First-principles data

At the HSE06 level, O_i near the SiO2/4H-SiC interface, polar (0001) and (000-1) faces (4.6 Å into the 4H-SiC from interface 1 (4H-SiC Si face (0001) against SiO2), q=0 bonding 1 C + 1 Si, q=-2 bonding 3 Si) (remark: one site in one model; this method missed its lab check; includes rebonding) shows a mass-weighted atomic displacement on charge capture or emission, ΔQ (0/-2) of 8.0 amu^½ Å.
According to HSE06, Mo on Ti's site in rutile TiO2 in P42/mnm (net spin 1 μB at charge +1 and 2 μB at charge 0) (remark: depends on the cell's size) has a mass-weighted structural difference ΔQ = (Σ m_i ΔR_i²)^½ between charge states +1 and 0 of 3.41 amu^½ Å and a max. atomic displacement, +1/0 of 0.15 Å.
At the r2SCAN level, hydrogen in an interstitial position paired with a substitutional nitrogen impurity at the oxygen site (H_i–N_O) in monoclinic gallium sesquioxide (O site with Ga coordination number 3 and average bond distance 1.91 Å, supercell moment 1 μB for charge +3, 0 μB for charge +2, metastable atomic arrangement for charge +2) (remark: the pair isn't bound at some charges) shows a mass-weighted structural difference ΔQ = (Σ m_i ΔR_i²)^½ between charge states +3 and +2 of 3.87 amu^½ Å and a max. atomic displacement, +3/+2 of 0.39 Å.
At the r2SCAN level, a substitutional tin impurity at the silicon site paired with a substitutional aluminum impurity at the silicon site (Sn_Si–Al_Si) in alpha-quartz silicon(IV) oxide (net spin moment: 0 μB for charge -1, 1 μB for charge -2) (remark: the same atoms are lower as another defect; the pair isn't bound at some charges) shows a mass-weighted structural difference ΔQ = (Σ m_i ΔR_i²)^½ between charge states -1 and -2 of 5.58 amu^½ Å and a max. atomic displacement, -1/-2 of 0.45 Å.
According to HSE06, a vacancy of C next to a vacancy of C in C in Fd-3m (net spin 1 μB at charge +1 and 2 μB at charge 0) (remark: the spin is unsure) has a mass-weighted structural difference ΔQ = (Σ m_i ΔR_i²)^½ between charge states +1 and 0 of 0.40 amu^½ Å and a max. atomic displacement, +1/0 of 0.04 Å.
At the HSE06 level, a nitrogen vacancy paired with a substitutional oxygen impurity at the nitrogen site (V_N–O_N) in β-trisilicon tetranitride (N sites with 3 Si ligands, mean bond length 1.73 Å, and 3 Si ligands, mean bond length 1.74 Å, net spin moment 0 μB when the charge is 0 and 1 μB when it is -1, metastable geometry at charge -1) shows a mass-weighted structural difference ΔQ = (Σ m_i ΔR_i²)^½ between charge states 0 and -1 of 1.93 amu^½ Å and a max. atomic displacement, 0/-1 of 0.20 Å.
At the r2SCAN level, Sb on Y's site in cubic Y2O3 in Ia-3 (on the Y site with 6 O neighbours at a mean 2.28 Å, net spin 0 μB at charge 0 and 1 μB at charge -1, in a metastable form at charge 0) (remark: one charge is never the lowest (negative U)) shows a mass-weighted structural difference ΔQ = (Σ m_i ΔR_i²)^½ between charge states 0 and -1 of 6.05 amu^½ Å and a max. atomic displacement, 0/-1 of 0.62 Å.
According to HSE06, B on Si's site next to Pt on Si's site in diamond cubic Si in Fd-3m (net spin 1 μB at charge 0 and 0 μB at charge -1) has a mass-weighted structural difference ΔQ = (Σ m_i ΔR_i²)^½ between charge states 0 and -1 of 1.19 amu^½ Å and a max. atomic displacement, 0/-1 of 0.07 Å.